{"formula": "bare Al(111)", "case": "surface Al atom (bonded to 6 Al, and to Cl and Ti of the adsorbate; 0.3 Å above the adsorbate-free surface's top heavy atom) beside the adsorbed product of the step TiCl4 → TiCl3* + Cl*, coverage 0.91 per nm²", "xc": "r2SCAN+rVV10", "remark": "the product may have lower forms", "shortest Al-Al bond distance [angstrom]": 2.80, "largest bond length d(Al–Al) [angstrom]": 2.86, "surface–adsorbate Al–Cl bond length [angstrom]": 2.50, "surface–adsorbate Al–Ti bond length [angstrom]": 3.09}